Calculated properties

Co atom inserted into amorphous Zr2Al2O7, charge 0, mean over cells' lowest sites; PBEsol on r²SCAN geometries (remark: not checked against measurements; a learned potential made the glass; charge or spin leaves the guest in some cells; this method may prefer other sites); solution energy relative to bulk Co 2.72 eV; solution energy relative to an isolated Co atom -3.10 eV
aqueous [GeF(OH)3(H2O)] + 2 e⁻ ⇌ [GeOF(OH)]²⁻ + 2 H2O; ωB97M-V/SMD//B3LYP-D4 with 12 explicit outer waters plus a DLPNO-CCSD(T) correction found without them (remark: the method's mean absolute error on like measurements is 0.08 V); standard potential E° vs. SHE -0.84 V
(001)-stacked superlattice of perovskite-structured SrTiO3 and SrZrO3, 3 and 1 cation planes in turn, stress-free, space group Pc, pseudocubic axes a ≤ b, single domain at 0 K and fixed strain; r²SCAN+rVV10 with PBEsol's Born charges and ε∞ (remark: this method missed its lab check; the cell is polar, so this may be a frozen ferroelectric's response; its symmetry isn't settled; omits the quantum motion that keeps real SrTiO3 non-polar); dielectric constant κ normal to the layers, averaged over the field range ±1 MV/cm 86.2; field-induced polarization under 1 MV/cm applied normal to the layers, in the stiffer field sense 7.50 μC/cm²; stored energy density at 1 MV/cm, cross-plane, in the stiffer sense 3.66 J/cm³; polarization change ΔP from a field of 1 MV/cm perpendicular to the layers, in the softer sense 7.59 μC/cm²; U at 1 MV/cm along the stacking direction, softer polarity 3.76 J/cm³
Ge dangling bond backed by two Si and one Ge near the interface of SiO2 on relaxed Si0.75Ge0.25(001), 0.9 Å into the Si0.75Ge0.25 from interface 1, total charge 0, reaction: Ge-H → bare Ge + H in a nearby bond; HISS + transition-state theory with a kT/h prefactor (remark: one path at one site in one model; more than one step, with one saddle converged; the products have a lower arrangement; the same calculation in HSE06 missed its lab check); decadic logarithm of the ZPVE-corrected rate constant of the reverse reaction in s⁻¹ at 125 °C 9.1; decadic logarithm of the ZPVE-corrected rate constant of the reverse reaction in s⁻¹ at 400 °C 10.9
amorphous phase of In-Ga-Zn-O with 3:1:1 cation stoichiometry, O atom (bonded to 4 In; 2.70 Å from the defect) at interstitial H (charge +1; as a hydroxyl; nearest metals In at 2.4 Å, Zn at 2.6 Å, In at 2.6 Å, In at 2.9 Å and Ga at 3.0 Å); HSE06 on r²SCAN geometries (remark: such values missed their lab check; a learned potential made the glass); NQCC C_Q for ¹⁷O -2.12 MHz
Si, (C_Si–Cl_i) defect complex, net spin 1 μB at charge 0 and 0 μB at charge -1, in a metastable form at charge -1; HISS (remark: one charge would lose its carrier to a band; such values missed their lab check); vertical photoionization energy for electron emission from charge state -1 0.08 eV; Eem^vert (h⁺ capture, initial q = -1) 1.34 eV
CaF2 in Fm-3m, Vac_F, net spin 0 μB at charge +1 and 1 μB at charge 0; HSE06 (remark: from an extrapolated curve; such barriers missed their lab check, and real ones can be far lower); classical electron capture barrier at charge +1 from the configuration coordinate diagram 0.00 eV; electron capture barrier from Marcus theory (initial charge state +1) 0.00 eV
a-HfO2 with F coverage of 6.7 nm⁻², Cl atom (bonded to Ti; Cl-Ti 2.19 Å) of intact adsorbed TiCl4, coverage 0.84 per nm²; r²SCAN ΔSCF on r²SCAN+rVV10 geometries (remark: not checked against measurements; one small patch, and a learned potential made the glass; the surface is metastable, as it has a lower form; a bond of the surface opens); Cl 2p3/2 XPS chemical shift referenced to the Cl atom bonded to Ti in the free TiCl4 molecule -1.90 eV; Cl 2p3/2 BE shift, initial-state part (reference: Cl bonded to Ti in gas-phase TiCl4) -0.58 eV; core-hole screening part of the Cl 2p3/2 CLS relative to Cl bonded to Ti in an isolated TiCl4 molecule -1.32 eV
MoOF4* → MoOF3* + F* on Mo(110) precovered with 7.1 CH3/nm², 1.12 nm² cell; RPBE//rev-vdW-DF2 (remark: the barrier may be too high, as the path starts above the reactants' lowest state; the layer rearranges into a higher form than its reference, and a lower one may exist; any barrier to entering the layer is left out); transition-state energy referenced to the vapour-phase reactant 1.04 eV
amorphous oxide of In and Ga in the atomic ratio 1:1, In atom (neighbours O at 2.01, 2.08, 2.24 and 2.30 Å; nearest metal Ga at 2.82 Å; 2.66 Å from the defect) with the most spin in its sphere at an O vacancy holding one H (charge 0; as H on metal; the missing O was bonded to 1 In and 2 Ga; nearest metals Ga at 2.0 Å, Ga at 2.3 Å, In at 2.4 Å, In at 2.7 Å and In at 3.5 Å); HSE06 on r²SCAN geometries (remark: a learned potential made the glass; this form is never the stable one in HSE06); s-projected atomic spin population (PAW sphere) 0.106 electrons; np↑ − np↓ within the atomic PAW sphere 0.078 electrons; d-projected spin population within the atomic PAW sphere 0.014 electrons
SiO2(101) (α-cristobalite, 4.9 single silanols/nm²), reaction Sn-O-H* + GaMe3 → Sn-O-GaMe2* + CH4 (next cycle's ligand exchange; following O-H* + SnCl4 → O-SnCl3* + HCl and then O-SnCl3* + H2O → O-SnCl2(OH)* + HCl and then O-SnCl2(OH)* + H2O → O-SnCl(OH)2* + HCl and then O-SnCl(OH)2* + H2O → O-Sn(OH)3* + HCl; the grafted Sn is bonded to one O and one OH of the surface), 1.63 nm² cell; transition-state theory on r²SCAN+rVV10 (remark: this method missed its lab check on barriers; the starting surface has a lower form); base-10 logarithm of the forward reaction rate (s⁻¹ per vacant site) for the gaseous reactant at 1 Torr and 200 °C 3.3; base-10 logarithm of the forward reaction rate (s⁻¹ per vacant site) for the gaseous reactant at 1 Torr and 300 °C 2.9; base-10 logarithm of the forward reaction rate (s⁻¹ per vacant site) for the gaseous reactant at 1 Torr and 400 °C 2.5; log10 surface reaction rate constant (s⁻¹, from the adsorbed state, 100 °C) 3.3; log10 surface reaction rate constant (s⁻¹, from the adsorbed state, 200 °C) 5.2; log10 surface reaction rate constant (s⁻¹, from the adsorbed state, 300 °C) 6.4
C2H4 adsorbed on the Al/Cu-terminated (001) surface of η2-CuAl, indexed with b < c < a; rev-vdW-DF2 (remark: this method missed its lab check); adsorption energy E_ads (negative = bound) -1.38 eV; E_f (vs. CH4(g), H2(g)) 0.98 eV
non-crystalline Ga2O3, Ga atom (bonded to 5 O; 2.64 Å from the defect) (the higher in coupling of 2 such) at an O vacancy holding two H (charge +2; as one H on metal and a hydroxyl; the missing O was bonded to 3 Ga; nearest metals Ga at 1.7 Å, Ga at 2.1 Å, Ga at 2.9 Å, Ga at 3.3 Å and Ga at 3.4 Å); LAK on r²SCAN geometries (remark: such values missed their lab check; a learned potential made the glass); C_Q(⁷¹Ga) -13.3 MHz
amorphous oxide of Ga and Zn in the atomic ratio 5:1, Ga atom (bonded to 4 O at 1.75 to 1.91 Å), defect-free, quenched sample 5; r²SCAN with semicore states (remark: such values missed their lab check; a learned potential made the glass); C_Q(⁷¹Ga) -26.2 MHz
Pt_6 supported on β-Si3N4 (10-10) with 4.5 NH2 per nm² and 4.5 NH per nm², lowest form found, unreacted with the surface; rev-vdW-DF2 (remark: the same calculation in r2SCAN+rVV10 missed its lab check; a lower flat form between the capping groups may have been missed; rests on an intact structure that is metastable against reacting with the surface; the flat form isn't level); formation energy per atom relative to the bulk metal 1.61 eV; fragmentation energy, N → 4 + 2 atoms, both fragments adsorbed 2.84 eV; fragmentation energy, N → 3 + 3 atoms, both fragments adsorbed 2.00 eV
inward transport of atomic nitrogen at the IrSi (011) facet terminated by silicon, axes b < a < c, the most weakly bound atom of an adsorbed layer of 5.1 N atoms/nm² (4 per cell), with the others left on the surface, from its most stable site on the surface to that up to 2.15 Å deep; RPBE on rescaled rev-vdW-DF2 geometries (remark: not checked against measurements; the layer reconstructs the surface, and other reconstructions may be lower; metastable, as a structure with two adatoms bonded lies lower; a whole plane shifted sideways, so it may depend on the slab's size; the saddle leads to a state with another adatom moved); zero-point-exclusive overall barrier height 2.52 eV
alpha-Al2O3 in R-3c, Ga on Al's site next to a vacancy of Al, charge -1, spin 1, about C1 symmetry, nucleus: O with 3 Al at 1.87 to 1.99 Å, 7.0 Å from the atom with the most spin; PBEsol on HSE06 geometries; isotropic ¹⁷O HFCC -12.7 MHz; anisotropic ¹⁷O hyperfine coupling constant b (A∥ = a + 2b) -43.0 MHz; ¹⁷O quadrupolar coupling constant CQ -7.90 MHz; integrated spin magnetization in the atom's Voronoi volume 0.560 electrons
conversion of adsorbed CH3CH(CH3)OH to adsorbed CH3CH(CH3)O plus adsorbed hydrogen on Ru(0001) covered beforehand by 1.3 hfac per nm², 1.59 nm² cell, hfac: hexafluoroacetylacetonate; rev-vdW-DF2 (remark: this method missed its lab check on clean surfaces' barriers; the barrier may be too high, as the path starts above the reactants' lowest state; any barrier to entering the layer is left out); transition-state energy referenced to the vapour-phase reactant -0.35 eV
3C-SiC in F-43m, S_C, charge +1, 1 unpaired electron, no free-carrier scattering, 1e20 defects/cm³; PBEsol (partly with r²SCAN force constants) + T-matrix and Boltzmann transport (remark: the same calculation in r2SCAN missed its lab check on dopants that give free carriers; the defect's scattering is probably a little low; leaves out scattering by the defect's spin or reorientation; may not be converged in the phonon mesh); κ_lat at room temperature with boundary scattering (L = 20 nm) 29.9 W m⁻¹ K⁻¹; κ_lat at room temperature with boundary scattering (L = 100 nm) 68.8 W m⁻¹ K⁻¹; κ_lat at room temperature with boundary scattering (L = 1000 nm) 138 W m⁻¹ K⁻¹
wurtzite GaN in P63mc, Al on Ga's site next to Fe on Ga's site, charge 0, spin 5/2, about C1 symmetry, nucleus: Ga with 4 N at 1.94 to 1.96 Å, 3.17 Å from the atom with the most spin; r²SCAN on HSE06 geometries; ⁶⁹Ga nuclear quadrupole coupling eQV_zz/h 4.14 MHz; integrated spin magnetization in the atom's Voronoi volume 0.009 electrons
Al in Fm-3m, In randomly substituted for Al, 25.0 per 100 lattice sites; r²SCAN on PBEsol geometries (remark: a cell changed shape, which a film might not allow); Fermi-level DOS per atom 0.41 states/(eV atom)
reactant complex of the gas-phase protolysis Rh(hfac)(CO)2 + (CH3)2NNH2 → Rh(CH3N(CH3)NH)(CO)2 + Hhfac, singlet; Hhfac: hexafluoroacetylacetone (enol), hfac: hexafluoroacetylacetonate; PBE0-D3(BJ)//ωB97X-D3(BJ) (remark: not checked against measurements); enthalpy change from the free reactants at 298 K -29.4 kJ mol⁻¹
O vacancy with added S near the amorphous Al2O3/amorphous InGaZnO4 interface, 5.1 Å into the amorphous Al2O3 from interface 1; HISS (remark: one site in one model; a nearby site is lower; a lower state of another sort isn't counted; a lower structure may be missing; the passivant doesn't stay bonded at the defect; the defect moves or rebonds away from this site; an unsure charge correction; not checked against measurements); binding energy with respect to atomic S (positive = exothermic binding) at EF = EV of amorphous InGaZnO4 9.68 eV
an O dangling bond (backed by one Si) with added CH3 near the interface of SiO2 on the polar faces of 4H-SiC, 3.3 Å into the amorphous SiO2 from interface 1, the Si face, (0001), of 4H-SiC against SiO2; r2SCAN (remark: one site in one model; one charge is only metastable; a lower structure may be missing; the carrier is trapped on other atoms nearby; the same calculation in HSE06 missed its lab check); (+1/0) charge transition level above the VBM of 4H-SiC -0.09 eV